Within HSE, a sheet of SnGeSe2 (both in-plane lattice constants changed by +3%) is found to have an ionization potential (IP) of 5.41 eV.
Within HSE, a sheet of ScSnSbTe4 (remark: doubtful) is found to have an ionization potential (IP) of 4.44 eV.
Within GGA-PBE, a sheet of Sc2SeTe2 (uniaxial ΔL/L0 = +1% along the in-plane direction orthogonal to a shortest lattice vector) is found to have an ionization potential (IP) of 5.35 eV.
Within optB88-vdW, a sheet of SnS2 is found to have an ionization potential (IP) of 7.00 eV.
A sheet of PtSnS2Te2 was studied in r²SCAN (remark: doubtful), where its ionization potential (IP) equals 4.62 eV.
Within HSE06@PBE, a sheet of GeSe (both in-plane lattice constants changed by +3.2%) is found to have an ionization potential (IP) of 4.96 eV.
A sheet of SnSSe (+1.6% biaxial strain in its plane) was studied in HSE (remark: doubtful), where its ionization potential (IP) equals 7.02 eV.
Within GGA-PBEsol, a sheet of BP is found to have an ionization potential (IP) of 5.16 eV.
Within DFT-LDA, a sheet of ScSbSeTe2 (both in-plane lattice constants changed by +1%) (remark: doubtful) is found to have an ionization potential (IP) of 5.19 eV.
A sheet of MoS3 was studied in GGA-PBE (remark: doubtful: the cells may differ in a second way, such as a distortion that only some of them made, so their differences needn't come from the stated change), where its ionization potential (IP) equals 6.56 eV.
Within HSE06@PBE, a sheet of ZrHfS4 (uniaxial ε = +2.4% along the shortest lattice translation) is found to have an ionization potential (IP) of 6.99 eV.
Within GGA-PBE, a sheet of GaAl2In3Se6 (uniaxial ε = +1.5% along the shortest lattice translation) (remark: doubtful) is found to have an ionization potential (IP) of 6.11 eV.